Computed values

[HSE06 hybrid DFT] Ag2CoI4 (I-42m): sizes of the largest moments within atomic spheres (Co) = 2.61 μB
[HSE06 hybrid DFT] Fe2Te4O11 (P2_1/c): sizes of the largest moments within atomic spheres (Fe) = 4.00 μB, sizes of the largest moments within atomic spheres (O) = 0.14 μB
[HSE06 hybrid DFT] PrRuO3 (Pnma) (remark: 4f moments left out): sizes of the largest moments within atomic spheres (Ru) = 0.62 μB
[HSE06 hybrid DFT] RbSrCo2Br8 (P-1): sizes of the largest moments within atomic spheres (Co) = 2.63 μB, sizes of the largest moments within atomic spheres (Br) = 0.33 μB
[HSE06 hybrid DFT] Sr16V8O31 (P1): sizes of the largest moments within atomic spheres (V) = 1.41 μB
[HSE06 hybrid DFT] Li3Fe4CrO8 (C2/m): sizes of the largest moments within atomic spheres (Fe) = 4.01 μB, sizes of the largest moments within atomic spheres (Cr) = 2.48 μB, sizes of the largest moments within atomic spheres (O) = 0.21 μB
[HSE06 hybrid DFT] BiNiO(AsO4) (P-1): sizes of the largest moments within atomic spheres (Ni) = 1.73 μB
[HSE06 hybrid DFT] RbU2O5F (P4/mmm): sizes of the largest moments within atomic spheres (U) = 0.90 μB
[HSE06 hybrid DFT] AgVO(AsO4) (C2/c): sizes of the largest moments within atomic spheres (V) = 0.81 μB
[HSE06 hybrid DFT] Ni5Cr(PO4)6 (R3): sizes of the largest moments within atomic spheres (Ni) = 1.84 μB, sizes of the largest moments within atomic spheres (Cr) = 1.48 μB, sizes of the largest moments within atomic spheres (O) = 0.32 μB
[HSE06 hybrid DFT] Rb2WBr5Cl (Fmm2): sizes of the largest moments within atomic spheres (W) = 1.21 μB
[HSE06 hybrid DFT] CaMg30NiO32 (P4/mmm): sizes of the largest moments within atomic spheres (Ni) = 1.71 μB
[HSE06 hybrid DFT] Ca2HfVO6 (P2_1/c): sizes of the largest moments within atomic spheres (V) = 0.79 μB
[HSE06 hybrid DFT] TlMn2O4 (C2/c): sizes of the largest moments within atomic spheres (Mn) = 4.13 μB
[HSE06 hybrid DFT] Rb3MnO4 (C2): sizes of the largest moments within atomic spheres (Mn) = 1.58 μB
[HSE06 hybrid DFT] CrSn2F6 (P-1): sizes of the largest moments within atomic spheres (Cr) = 3.04 μB
[HSE06 hybrid DFT] AgAs2O6 (C2/m): sizes of the largest moments within atomic spheres (Ag) = 0.56 μB
[HSE06 hybrid DFT] BaCuRuF7 (Cc): sizes of the largest moments within atomic spheres (Cu) = 0.81 μB, sizes of the largest moments within atomic spheres (Ru) = 0.64 μB
[HSE06 hybrid DFT] maricite sodium iron phosphate: sizes of the largest moments within atomic spheres (Fe) = 3.42 μB
[HSE06 hybrid DFT] Ba3Sc2NbO9 (P-3m1): sizes of the largest moments within atomic spheres (O) = 0.29 μB
[HSE06 hybrid DFT] Ca3CdN (Pm-3m): sizes of the largest moments within atomic spheres (Cd) = 0.34 μB
[HSE06 hybrid DFT] Sr2MnFeO6 (Fm-3m): sizes of the largest moments within atomic spheres (Fe) = 3.54 μB, sizes of the largest moments within atomic spheres (Mn) = 2.87 μB
[HSE06 hybrid DFT] Mg2VCl6 (C2/m): sizes of the largest moments within atomic spheres (V) = 2.49 μB
[HSE06 hybrid DFT] Ag3Co2Cl8 (C2/m): sizes of the largest moments within atomic spheres (Co) = 2.57 μB, sizes of the largest moments within atomic spheres (Ag) = 0.18 μB